Simulation summary

* 1T-HfSe2 (P-3m1): r²SCAN+rVV10 rms displacement along one axis at 298 K (Hf) 0.096 Å, rms displacement along one axis at 298 K (Se) 0.091 Å